Calculations on rock-salt MgO with 1 Zr on Mg sites and 1 Mg vacancy in a 16-formula-unit supercell (lowest arrangement found, stress-free, space group I4/mmm, pseudocubic axes a ≤ b ≤ c) with PBEsol on r²SCAN+rVV10 geometries (remark: not checked against measurements) yield a mean Born dynamical charge of magnesium in the a direction of 1.99 e, an average Z*_bb(Mg) of 1.99 e, an average c-axis Born charge of magnesium of 1.99 e, a mean Born dynamical charge of zirconium in the a direction of 4.69 e, an average Z*_bb(Zr) of 4.69 e and an average c-axis Born charge of zirconium of 4.51 e.